{"compound": "monoclinic Al2BaSi2O8", "space_group": "C2/c", "method": "r2SCAN meta-GGA", "single-crystal elastic constant C46 [GPa]": -3.9}